transition-state theory on rev-vdW-DF2//r²SCAN+rVV10 (no better than guessing on published processes) predicts that the initial uptake of bis(cyclopentadienyl)ruthenium with no inhibitor on bare Ru(0001) versus α-cristobalite SiO2(101) with 4.9 Si-H per nm² (precursor pressure at the surface 10 Pa) (remark: this method missed its lab check on sticking probabilities; first steps on ideal surfaces, not a film's selectivity; this approach missed its lab check on selectivity; uptake on Ru(0001) may be too high) has a log10 of the uptake rate on Ru(0001) over that on H-terminated cristobalite (150 °C) of 27.7, a log10 of the uptake rate on Ru(0001) over that on H-terminated cristobalite (250 °C) of 22.3 and a log10 of the uptake rate on Ru(0001) over that on H-terminated cristobalite (350 °C) of 18.9.